formula & symmetry & case & functional & remark & cell volume per atom [Å³/atom] \\
\hline
L12 Ni$_3$Pd & - & - & HISS & - & 13.0 \\
TaNb$_5$Si$_4$ & P4/m & - & DFT-PBEsol & - & 15.6 \\
InGeCrF$_6$ & P3 & ε_[11-20] = +0.75%, uniaxial & rVV10 & - & 16.4 \\
NbCu$_2$ & P6/mmm & at 12 gigapascals & hybrid DFT (HSE06) & - & 12.8 \\
VPd$_2$Pt & P4/mmm & biaxially strained by -1.6% in the (100) plane & HISS & doubtful: the cells may be in different spin or electronic states, so their differences needn't come from the stated change & 14.7 \\
Hg$_4$ZnS$_5$ & R3m & - & PET-MAD-S 1.6 (machine-learned potential) & - & 24.7 \\
Hf2Sn & Cmmm & - & SG4 & - & 21.0 \\
PdB & I41/amd & - & r2SCAN-L & - & 10.8 \\
BaCu2SnS2Se2 & C2 & - & PET-OMAD-S (machine-learned potential) & - & 24.1 \\
Au$_3$Zn$_2$Al & Cmmm & - & hybrid DFT (HSE06) & - & 15.9 \\
Mg$_2$LaTaSe$_6$ & R-3 & - & GAM & - & 27.2 \\
WRu$_2$Ni & I4/mmm & - & SevenNet-0 (machine-learned potential) & - & 13.7 \\